First-principles data

As measured, Sn2SiS4 (monoclinic, P21/c) has a density of 3.869 g/cm³ (X-ray density). When Sn2SiS4 (Cm) is calculated with r2SCAN+rVV10, the formation energy relative to the convex hull is 106 meV atom⁻¹, the energy of cohesion is 3.96 eV per atom, the density is 3.83 g/cc and the heat of formation with spin-orbit effects included is -0.512 eV per atom.